Simulation summary

Calculations on BeBrCl$_2$Cs (space group Cc, #9) (+1.2% uniaxial strain along [100]) with DFT-PBEsol yield a total (electronic + ionic) dielectric constant of 5.4.

Calculations on Al$_4$GaP$_5$ (space group I$\bar{4}$m2, #119) with DFT (r2SCAN) yield a total (electronic + ionic) dielectric constant of 9.9.

With DFT (r2SCAN), we obtain for Mg2CdTeSe2 (space group P21) a total (electronic + ionic) dielectric constant of 7.9.

With r2SCAN+D3(BJ)-ATM, we obtain for KN$_3$ (space group R$\bar{3}$m, #166) (+2.25% shear strain between [1-100] and [11-20]) a total (electronic + ionic) dielectric constant of 4.1. Experimentally, unstrained KN3 (I4/mcm) has a static permittivity of 6.9.